Calculated properties

Y₂ScAlO₆ (P4/mmm) by DFT-HSE06 => calculated bandgap 3.90 eV
Mg2SbI (P-6m2), at 0.5 GPa by PBEsol+SOC => calculated bandgap 0.00 eV
TiMo₂ReS₈ (Imm2), +0.5% uniaxial strain along [100] by rSCAN => calculated bandgap 0.00 eV
ZnHgSeTe (Pmm2), +4.5% biaxial strain in the (001) plane by DFT-PBEsol => calculated bandgap 0.00 eV
GeBiSbTe₄, 2D sheet, +2% uniaxial strain in its plane, at right angles to a shortest lattice vector by DFT-HSE06 => calculated bandgap 0.45 eV
B2 RhIn by vdW-DF-C09 => calculated bandgap 0.00 eV
Ti₂Se₂STe (P3m1) by r2SCAN+rVV10 => calculated bandgap 0.00 eV
SnCSi₆ (P-42m), +1.5% uniaxial strain along [001] by rSCAN => calculated bandgap 0.00 eV
WNbTe₄, 2D sheet by DFT (LDA) => calculated bandgap 0.00 eV
HfZrSn₄S₁₂, 2D sheet, +2% uniaxial strain along a shortest lattice vector by PBE0@PBE => calculated bandgap 2.76 eV
RhIr₃O₈ (P2/m) by HSE03 => calculated bandgap 0.00 eV
η-MgZn2 (P63/mmc) by revTPSS => calculated bandgap 0.00 eV [lab value: band gap 0 eV (metallic, no gap)]